First-principles data

[PET-OMat-S (machine-learned potential)] ZnNi2Co in No. 123: V/N = 11.5 A^3/atom
[DFT (PBEsol)] Be2Cd3Se5 in No. 44: V/N = 23.0 A^3/atom
[r2SCAN meta-GGA] AlRhRuTi in No. 216, ε_biax = +2.4% in the (110) plane: V/N = 14.3 A^3/atom
[rigid-ion Morse (force field)] Ti3Sr2O8 in No. 12: V/N = 13.9 A^3/atom
[PET-OMat-S (machine-learned potential)] NiCo7Ir2 in No. 156, at p = 20 GPa: V/N = 10.7 A^3/atom
[DFT (PBEsol)] La2MgO4 in No. 64: V/N = 13.5 A^3/atom
[rev-vdW-DF2] Hf3S4SeTe in No. 156, ε_biax = +1.6% in the (0001) plane: V/N = 24.2 A^3/atom
[DFT (PBEsol)] BaCu2O3 in Cmmm, +1% biaxial strain in the (001) plane: V/N = 15.0 A^3/atom
[DFT (PBEsol)] ordered Sn0.25Ge0.375Si0.375 in No. 38: V/N = 24.4 A^3/atom
[r2SCAN meta-GGA] Sc2BiS in R-3m: V/N = 21.9 A^3/atom
[r2SCAN meta-GGA] AlB2-type Ga2Ba in No. 191: V/N = 28.9 A^3/atom
[PET-MAD-S 1.6 (machine-learned potential)] ZnGaInO4 in No. 160: V/N = 11.6 A^3/atom
[DFT (PBEsol)] NiV7 in No. 139: V/N = 12.6 A^3/atom
[r2SCAN meta-GGA] TaCd2N3 in No. 12, +2.4% uniaxial strain parallel to [100]: V/N = 12.7 A^3/atom
[r2SCAN meta-GGA] K4Na2SbBi in No. 187: V/N = 38.5 A^3/atom
[DFT (PBEsol)] YScZr6Cu4 in I4mm: V/N = 19.2 A^3/atom
[r2SCAN meta-GGA] ZnCu2GeSTe3 in No. 8, ε_biax = -2.4% in the (001) plane: V/N = 24.3 A^3/atom
[HSE06 hybrid DFT] V3CrP4 in No. 6, ε_biax = -1% in the (001) plane: V/N = 12.4 A^3/atom
[DFT (PBEsol)] Ga3NbTa4 in No. 139: V/N = 16.5 A^3/atom
[MACE-MPA-0 (machine-learned potential)] Mo5W4Ta in No. 123: V/N = 16.0 A^3/atom
[MACE-MPA-0 (machine-learned potential)] Ag3Cu3Ti2 in No. 25, ε_biax = +1.2% in the (001) plane: V/N = 15.5 A^3/atom
[DFT (PBEsol)] TaV2Rh3Ni6 in C2/m: V/N = 12.0 A^3/atom
[DFT (PBEsol)] PdTl2F3Br in No. 38: V/N = 21.6 A^3/atom
[DFT (PBEsol)] URh2Sn2 in I4/mmm (remark: not the ground state): V/N = 20.3 A^3/atom